Calculated properties

According to optB88-vdW, BaSr3O4 (Pm-3m) (-2% isotropic strain within the (001) plane) has a mean atomic volume of 18 Å³/atom.